r2SCAN+D3(BJ) gives Cd1 Ga3 Pd8 in P1, No. 1 an atomic volume of 14.9 Å³/atom.

GGA-PBEsol predicts that Cd3 S3 Te1 Zn1 in Cm, No. 8 has an atomic volume of 25.4 Å³/atom.

GGA-PBEsol gives Mg5 S4 Te1 in I4/m, No. 87 an atomic volume of 19.1 Å³/atom.

Stillinger-Weber (force field) predicts that Cd3 S2 Se1 Te3 Zn3 in Cm, No. 8 has an atomic volume of 27.0 Å³/atom.